According to r²SCAN+rVV10, Y4GeSbTe2 [#10] has an interband ε2 (0.5 eV) of 2.0, an interband ε2 (0.75 eV) of 0.39, an interband ε2 (1 eV) of 0.29, an interband ε2 (1.25 eV) of 2.7, an interband ε2 (1.5 eV) of 7.0 and an interband ε2 (2 eV) of 10. According to DFT (r2SCAN), the Y-Cu-Al compound Y5Cu4Al [#123] has an interband ε2 (3 eV) of 9.4 and an interband ε2 (5 eV) of 7.6. According to DFT (r2SCAN), TiV2AuN [P4/mmm] has an interband ε2 (3 eV) of 15 and an interband ε2 (5 eV) of 7.5. At the DFT (r2SCAN) level, V6SnAs (vanadium tin arsenide) [#200] shows an interband ε2 (3 eV) of 21 and an interband ε2 (5 eV) of 8.7. At the DFT (r2SCAN) level, HfZnAl [P63/mmc] shows an interband ε2 (3 eV) of 16 and an interband ε2 (5 eV) of 12. According to DFT (r2SCAN), the Ru-Rh-Pt compound Ru2Rh3Pt [#63] has an interband ε2 (3 eV) of 19 and an interband ε2 (5 eV) of 5.0. At the DFT (r2SCAN) level, ZrAlGe (zirconium aluminum germanide) [#63] shows an interband ε2 (3 eV) of 20 and an interband ε2 (5 eV) of 13. At the DFT (r2SCAN) level, Sc3AuC (scandium gold carbide) [#74] shows an interband ε2 (0.5 eV) of 36, an interband ε2 (0.75 eV) of 23, an interband ε2 (1 eV) of 20, an interband ε2 (1.25 eV) of 11, an interband ε2 (1.5 eV) of 12 and an interband ε2 (2 eV) of 13. At the DFT (r2SCAN) level, the Ca-Au-Sn compound CaAuSn [#62] shows an interband ε2 (0.5 eV) of 21, an interband ε2 (0.75 eV) of 18, an interband ε2 (1 eV) of 24, an interband ε2 (1.25 eV) of 22, an interband ε2 (1.5 eV) of 17 and an interband ε2 (2 eV) of 17. At the DFT (r2SCAN) level, SrPt2ZnSi2 (strontium platinum zinc silicide) [#164] shows an interband ε2 (3 eV) of 9.3 and an interband ε2 (5 eV) of 5.8. At the DFT (r2SCAN) level, Mg2Rh5GaP2 (magnesium rhodium gallium phosphide) [#127] shows an interband ε2 (0.5 eV) of 55, an interband ε2 (0.75 eV) of 44, an interband ε2 (1 eV) of 34, an interband ε2 (1.25 eV) of 23, an interband ε2 (1.5 eV) of 20 and an interband ε2 (2 eV) of 14. According to DFT (r2SCAN), the Sc-Pt-Zn compound Sc2PtZn [#123] has an interband ε2 (0.5 eV) of 71, an interband ε2 (0.75 eV) of 31, an interband ε2 (1 eV) of 19, an interband ε2 (1.25 eV) of 18, an interband ε2 (1.5 eV) of 18 and an interband ε2 (2 eV) of 12. According to DFT (r2SCAN), Zr2VPtN (zirconium vanadium platinum nitride) [#123] has an interband ε2 (0.5 eV) of 57, an interband ε2 (0.75 eV) of 34, an interband ε2 (1 eV) of 27, an interband ε2 (1.25 eV) of 23, an interband ε2 (1.5 eV) of 22 and an interband ε2 (2 eV) of 20. According to DFT (r2SCAN), the La-Zr compound LaZr8 [#139] has an interband ε2 (0.5 eV) of 96, an interband ε2 (0.75 eV) of 50, an interband ε2 (1 eV) of 46, an interband ε2 (1.25 eV) of 38, an interband ε2 (1.5 eV) of 29 and an interband ε2 (2 eV) of 21. At the r²SCAN+rVV10 level, AgGe2SbTe4 [#42] shows an interband ε2 (0.5 eV) of 15, an interband ε2 (0.75 eV) of 24, an interband ε2 (1 eV) of 25, an interband ε2 (1.25 eV) of 42, an interband ε2 (1.5 eV) of 66 and an interband ε2 (2 eV) of 48. According to DFT (r2SCAN), the Pt-Ag compound PtAg3 [#221] has an interband ε2 (0.5 eV) of 14, an interband ε2 (0.75 eV) of 15, an interband ε2 (1 eV) of 9.9, an interband ε2 (1.25 eV) of 10, an interband ε2 (1.5 eV) of 15 and an interband ε2 (2 eV) of 12.